Calculated properties

| formula | case | functional | remark | solution energy (taking up wurtzite BeO and giving off rutile TiO2) [eV per Be] | magnitude of the change on doping in the vacuum-level step [eV] |
|---|---|---|---|---|---|
| free-standing TiO2(110) thin film (rutile, P42/mnm, 6 cation layers) | p(2×1), clean surfaces, 1 substitutional Be at Ti sites with 1 O vacancy per 38 Å² cell, dopants in the middle of the film | LDA on r²SCAN+rVV10 geometries | not checked against measurements | 2.049 | 0.07 |